Ba3SrRu2O9 [C2/c] was studied in HSE06, where its calculated smallest direct band-gap energy E_g,dir equals 2.81 eV.

Tl3Cu2Br2Cl5 [I4/mmm] was studied in HSE06, where its calculated smallest direct band-gap energy E_g,dir equals 1.02 eV.

Within r²SCAN, Pu(NO2)3 [R3m] is found to have a calculated smallest direct band-gap energy E_g,dir of 0.89 eV and a calculated E_g (with SOC) of 0.70 eV.

TlLaSnCl6 [P-31c] was studied in r2SCAN+rVV10, where its calculated smallest direct band-gap energy E_g,dir equals 3.54 eV and its calculated E_g (with SOC) equals 3.45 eV.

V2Te2O7F2 [P-1] was studied in HSE06, where its calculated smallest direct band-gap energy E_g,dir equals 3.69 eV and its calculated E_g (with SOC) equals 3.56 eV.

Mg2TaN3 [C2/c] was studied in HSE06, where its calculated smallest direct band-gap energy E_g,dir equals 3.44 eV, its calculated E_g (with SOC) equals 2.66 eV and its calculated direct band gap with SOC equals 3.44 eV.

LiUBr2Cl4 [C2] was studied in HSE06, where its calculated smallest direct band-gap energy E_g,dir equals 2.94 eV.

K3VO3Se [P21/m] was studied in HSE06, where its calculated smallest direct band-gap energy E_g,dir equals 3.98 eV and its calculated E_g (with SOC) equals 3.92 eV.